Computed values

1. Al4Pt3Ru (space group P4/mmm): HSE06 bulk modulus K 212 GPa
2. Al5AuMoTi (space group Pmm2): r2SCAN bulk modulus K 139 GPa
3. SnIr7 (space group Fm-3m): SG4 bulk modulus K 346 GPa
4. In2RhHf6 (space group P-62m): SevenNet-0 (machine-learned potential) bulk modulus K 102 GPa
5. PbRbAs (space group P6_3mc): PET-MAD-S 1.6+D3(BJ) (machine-learned potential) bulk modulus K 25 GPa
6. TlInF6 (space group R-3): PET-MAD-S 1.6 (machine-learned potential) bulk modulus K 28 GPa
7. Au3Cu2Ge (space group Cmmm), using the Cu2Au3Sn cell parameters: PBEsol bulk modulus K 105 GPa
8. hexagonal niobium diboride: PBEsol bulk modulus K 302 GPa
9. Co5Ti (space group Cm): MACE-MPA-0 (machine-learned potential) bulk modulus K 181 GPa
10. PtAuPd6 (space group P4/mmm): EAM (force field) bulk modulus K 189 GPa
11. PbAu4 (space group I4/m): PBEsol bulk modulus K 118 GPa
12. OsNaCsO4 (space group I-4): PBEsol bulk modulus K 16 GPa
13. SnAg4Sb (space group P4mm): r2SCAN bulk modulus K 78 GPa
14. V2CrCu (space group P4/mmm): HISS bulk modulus K 226 GPa
15. Zr3Ru3GeSi2 (space group P-62m): SevenNet-0 (machine-learned potential) bulk modulus K 186 GPa
16. Mg3Co4Ga (space group P4/mmm), on the lattice of Mg3Rh4Ga: MACE-MPA-0 (machine-learned potential) bulk modulus K 54 GPa